An O atom (bonded to 2 In and 1 Ga at 1.81 to 2.45 Å) in amorphous oxide with a metal composition of In:Ga:Zn = 2:2:1 (sample 6, generated by quenching, no defect introduced) was studied in LAK on r2SCAN geometries (remark: such values missed their lab check; a learned potential made the glass), where its quadrupole coupling C_Q of ¹⁷O equals 4.24 MHz.

decomposition of surface-bound cyclo[C(C(C)(CH))CCC(CH$_{3}$)(O)CHCH] to adsorbed cyclo[C(C(C)$_{2}$)CCC(CH$_{3}$)(O)CHCH] and adsorbed H over Ru(10$\bar{1}$1) was studied in harmonic transition-state theory on RPBE//rev-vdW-DF2, where its log10 of the forward rate constant in s⁻¹ (200 °C) equals 4.1, its log10 of the forward rate constant in s⁻¹ (300 °C) equals 5.8, its log10 of the forward rate constant in s⁻¹ (400 °C) equals 6.9 and its log10 of the backward rate constant in s⁻¹ (300 °C, per site at unit coverages) equals 7.0.

Within PBE0-D3(BJ)/SMD//B3LYP-D4, the aqueous oxidation of the Si-Ge bond of SiF3-GeH3 (a cluster model of SiGe) by HO2⁻ (3 further explicit waters, etchant at 1 mol/L, multistep oxidation) (remark: this method missed its lab check; no saddle was found, so a constrained structure stands in for it) is found to have a Gibbs energy of the first transition state relative to the separated reactants (Si-O forms, 25 °C) of 22.7 kJ/mol.

The reaction Hf(OiPr)4 → Hf(OiPr)3* + OiPr* (Hf(OiPr)4 = tetraisopropoxohafnium) on amorphous MoO$_{3}$ surface bearing 4.1 OH groups per square nanometer, a model of the native oxide on Mo metal (supercell area 1.46 nm², p$_{gas}$ = 10 Pa) was studied in transition-state theory on rev-vdW-DF2//r2SCAN+rVV10 (remark: this method missed its lab check on sticking probabilities; from a constrained structure, not a true saddle; includes a rearrangement of the surface; one patch of a glass that a learned potential made; with estimated vibrations), where its log10 of the rate constant of the reaction from the adsorbed state in s⁻¹ (250 °C) equals 9.8.

Within DD-PBE0 on HSE06 geometries, $\mathrm{Vac_{Ga}}$–$\mathrm{Ge_{Ga}}$ in hexagonal gallium nitride (charge 0, spin 1, about C1 symmetry, nucleus: Ga with 4 N at 1.93 to 1.96 Å, 3.33 Å from the atom with the most spin) is found to have a quadrupole coupling eQVzz/h of ⁶⁹Ga of 11.3 MHz and a net spin on the atom (in its Voronoi cell) of -0.004 electrons.

AlH3(N(CH3)3) adsorbed on Al-terminated RuAl(100) precovered with 16.7 O per nm² (A = 1.07 nm²) was studied in rev-vdW-DF2 (remark: this method missed its lab check on clean surfaces; the surface itself rearranges; the layer rearranges into a lower form than its reference; an adsorbed state may be short-lived; it may split as it lands; the layer has a lower arrangement that the search missed; it binds differently on the clean surface), where its change in adsorption energy from the clean surface (positive if weaker) equals 1.77 eV.

Interstitial As in monoclinic HfO2 in P21/c (in the lowest form on its migration path) was studied in GGA-PBEsol (remark: not checked against measurements), where its lowest principal value of the elastic dipole (positive if it expands the crystal) (charge +3, Fermi level at the valence band top) equals 11.7 eV, its middle principal value of the elastic dipole (positive if it expands the crystal) (charge +3, Fermi level at the valence band top) equals 21.4 eV and its highest principal value of the elastic dipole (positive if it expands the crystal) (charge +3, Fermi level at the valence band top) equals 29.7 eV.

substitutional Co on Si sites at the (011) twin boundary in C54 TiSi$_{2}$ (0.88 solute atoms per nm², with a the shortest axis and c the longest) was studied in r²SCAN (remark: the functionals differ on the solute's moment), where its magnetic moment of the Co solute equals 1.48 μB.